Calculations on tetragonal CsTl3Cl4 (I4mm, #107) with r2SCAN+rVV10 yield a net magnetic moment of 0.00 μB per atom. With r2SCAN+rVV10, we obtain for c-Zr3N4 (I-43d) a formation energy of -1.84 eV per atom. Calculations on tetragonal Lu2O2(SO4) (I-42m, #121) with r²SCAN yield a density of 7.32 g/cm³, an energy above competing phases of 48 meV/atom and a cohesive energy of 6.02 eV/atom. With vdW-DF3-opt2, we obtain for TlBiCl6 (C2/m) a formation energy of -0.95 eV per atom.